crystal; symmetry; theory; formation energy [eV/atom]
tetragonal SrSnO3; I4/mcm; HSE06; -2.27